With r2SCAN+D4, we obtain for HfTe3 in P21/m a magnetic moment of 0.00 μB per atom.
Calculations on Mn2CaSrO6 in No. 31 with DFT-HSE06 yield a magnetic moment of 0.00 μB per atom.
With DFT-r2SCAN, we obtain for Tl2SiF6 in No. 225 a magnetic moment of 0.00 μB per atom.
Calculations on BiTe2O5I in No. 38 with r2SCANh yield a magnetic moment of 0.00 μB per atom.
With r2SCAN+U, we obtain for Cu5PdGe5O18C in No. 1 a magnetic moment of 0.00 μB per atom.
With DFT-r2SCAN, we obtain for Rh2Zr4B11 in No. 166 a magnetic moment of 0.00 μB per atom.
Calculations on BiLi7Te2 in No. 139 with r2SCAN+rVV10 yield a magnetic moment of 0.00 μB per atom.
Calculations on Sc7Ge4 in No. 12 with DFT-r2SCAN yield a magnetic moment of 0.00 μB per atom.
With DFT-r2SCAN, we obtain for Pd5SmSi in No. 123 (remark: 4f moments left out) a magnetic moment of 0.00 μB per atom.
Calculations on NbKO2 in No. 189 with DFT-r2SCAN yield a magnetic moment of 0.00 μB per atom.
Calculations on Ti5HgPbB8 in P3m1 with DFT-r2SCAN (remark: the magnetic order is undecided) yield a magnetic moment of 0.07 μB per atom.
With r2SCAN+rVV10, we obtain for CsAcTe2 in P63/mmc a magnetic moment of 0.00 μB per atom.
Calculations on Ir2NiCoMg2 in No. 63 with DFT-r2SCAN yield a magnetic moment of 0.00 μB per atom.
Calculations on PtRhP in No. 216 with DFT-r2SCAN yield a magnetic moment of 0.00 μB per atom.
Calculations on Hf4AgC2S4 in No. 10 with DFT-r2SCAN yield a magnetic moment of 0.00 μB per atom.
Calculations on NiScAs in No. 194 with DFT-r2SCAN yield a magnetic moment of 0.00 μB per atom.
Calculations on NbRbO3 in No. 99 with HSEsol yield a magnetic moment of 0.00 μB per atom.
Calculations on Hf3Si2N6 in R-3m with DFT-r2SCAN yield a magnetic moment of 0.00 μB per atom.
Calculations on 2H-NbSe2 in P63/mmc with r2SCAN+rVV10 (remark: the magnetic order is undecided) yield a magnetic moment of 0.29 μB per atom.
Calculations on Ti4Cu3LaO12 in No. 204 with DFT-r2SCAN (remark: the magnetic order is undecided) yield a magnetic moment of 0.10 μB per atom.
Calculations on Ba3CuV4(PO4)8 in P1 with r2SCAN+U (remark: the magnetic order is undecided) yield a magnetic moment of 0.06 μB per atom.
With DFT-r2SCAN, we obtain for Cu11O3 in No. 15 a magnetic moment of 0.00 μB per atom.
With r2SCAN+D4, we obtain for Bi2O3 in P2/c a magnetic moment of 0.00 μB per atom.
Calculations on AuGdO3 in No. 57 with DFT-r2SCAN yield a magnetic moment of 0.00 μB per atom.
Calculations on FeAs3 in No. 2 with DFT-r2SCAN yield a magnetic moment of 0.00 μB per atom.
With DFT-r2SCAN, we obtain for Bi2Sr2O2Se3 in No. 12 a magnetic moment of 0.00 μB per atom.
Calculations on C3H10PO3N in No. 4 with r2SCAN+rVV10 yield a magnetic moment of 0.00 μB per atom.
With DFT-r2SCAN, we obtain for SnGe20Si11 in No. 121 a magnetic moment of 0.00 μB per atom.
With DFT-r2SCAN, we obtain for ReRhIr2 in Cmcm a magnetic moment of 0.00 μB per atom.
With r2SCAN+rVV10, we obtain for Mg4HfTi3N8 in R-3m a magnetic moment of 0.00 μB per atom.
Calculations on Cs3GaSe3 in C2/m with r2SCANh yield a magnetic moment of 0.00 μB per atom.
Calculations on CrICl in No. 59 with r2SCAN+rVV10 yield a magnetic moment of 0.00 μB per atom.